formula; symmetry; functional; result
Cs3MnF7; P4/mbm; r²SCAN+U; "other spins edge below the valence band top 0.00 eV; other spins edge above the conduction band bottom 0.63 eV"
Sc3CuC2; P6_3/mmc; r2SCAN; states at the Fermi level 0.056 per eV per atom
Nb2PdIn; Pmma; r2SCAN; "unscreened plasma energy of free electrons 4.80 eV; least unscreened plasma energy over polarisations 3.43 eV; lowest plasmon 13.34 eV; plasmonic quality −ε1/ε2 at 633 nm 0.06; sunlight absorbed by an opaque piece 37 %; daylight through a 10 nm film 21 %"
CsKSrI4; I4mm; r²SCAN+rVV10; energy of formation -1.7 eV/atom